Calculated properties

Within DFT (PBEsol), orthorhombic Co$_{4}$Ni(001) surface (Immm) (18.3 Å slab) is found to have a surface energy per unit area of 2.96 J m⁻².

Neutral V$_{\mathrm{Ga}}$ in monoclinic Ca$_{2}$LaCu$_{4}$Ga$_{2}$ (C2/m) (cell size N$_{atoms}$ = 27) was studied in r2SCAN meta-GGA, where its average nearest-neighbor outward relaxation at the defect site equals -0.029 Å and its displacement d$_{max}$ of the most displaced host atom equals 0.206 Å.